Calculated properties

Calculations on the reaction [C4H9S]* + Ru(tmm)(CO)3 → [C4H9S]Ru(tmm)(CO)2* + CO (Ru(tmm)(CO)3 = tricarbonyl(trimethylenemethane)ruthenium) at a full inhibitor layer of butanethiol (bound by BuSH → C4H9S* + H*; 0.8 per nm²) on bare amorphous HfO2 (1.19 nm² cell, gas at 10 Pa) with transition-state theory on optB88-vdW//r2SCAN+rVV10 (remark: not checked against measurements; an unconfirmed saddle; one patch of a glass that a learned potential made; with estimated vibrations) yield a lg(r<sub>net</sub> / s⁻¹) per site, competing pathways excluded, T = 150 °C of -7.3, a lg(r<sub>net</sub> / s⁻¹) per site, competing pathways excluded, T = 250 °C of -4.9 and a lg(r<sub>net</sub> / s⁻¹) per site, competing pathways excluded, T = 350 °C of -4.1.